Simulation summary

compound & space group & system & theory & remark & result & experimental value \\
\hline
SrPbZrSnO₆ & I4̄ & - & WC & doubtful & hole mass (harmonic mean over directions) 1.924 m_e & - \\
marshite (CuI) & - & -0.75% biaxial strain in the (111) plane & PBEsol+D3 & - & hole mass (harmonic mean over directions) 0.433 m_e; energy relative to the unstrained cell 0.758 meV/atom; mean in-plane stress, positive in tension -0.579 GPa & unstrained CuI (γ, F-43m): hole mass 1.4 m_e \\
ordered HfSe₁.₅S₀.₅ & - & 2D slab, +1.6% uniaxial strain along a shortest lattice vector, other dimensions held & revTPSS & - & hole mass (harmonic mean over directions) 0.199 m_e & - \\
ordered MgS₀.₅Se₀.₅ & P4/mmm & +0.75% uniaxial strain along [110] & LDA & - & hole mass (harmonic mean over directions) 0.399 m_e & - \\